At the LDA level, YGa2AlN4 (space group Pm) shows a cell volume per atom of 12.4 Å^3/atom.

According to Stillinger-Weber (force field), Zn3S2Se (space group P31m) has a cell volume per atom of 21.0 Å^3/atom.

According to PET-OMAD-S (machine-learned potential), Rb2HfIBr5 (space group I4mm) has a cell volume per atom of 34.8 Å^3/atom.

At the GGA-PBEsol level, CsRbAuBr (space group F-43m) shows a direction-averaged hole mass m_h (harmonic mean) of 1.207 m_0, a Hill shear modulus of 8.84 GPa, an isotropic Young's modulus in the Voigt–Reuss–Hill (VRH) scheme of 22.26 GPa, a stiffness matrix element C11 of 29.29 GPa and a stiffness matrix element C12 of 8.40 GPa.

At the GFN1-xTB (tight binding) level, anti-CdI2-type Ti2O (space group P-3m1) ([1-100] axis strained by +2%, remaining dimensions unchanged) shows a lowest optical-branch frequency at the BZ center (negative for an imaginary mode) of 152.8 cm-1.

According to GGA-PBEsol, AgGaGeSe4 (space group I-4) (constrained to the AgGaSiSe4 lattice) has a lowest optical-branch frequency at the BZ center (negative for an imaginary mode) of 51.16 cm-1.

At the vdW-DF3-opt2 level, KCuC2 (space group P4/mmm) shows a direction-averaged hole mass m_h (harmonic mean) of 1.008 m_0.

At the BEEF-vdW level, Mo3S3Se2Te (space group P3m1) (remark: without LO-TO splitting) shows a highest phonon wavenumber at q = 0 (without LO–TO splitting) of 434 cm-1.